Computed values

compound, case, method, substitution energy [eV]
stannite Cu2HgSnTe4, "germanium replacing tellurium (GeTe), 1 in 16", PET-OMAD-S (machine-learned potential), 1.09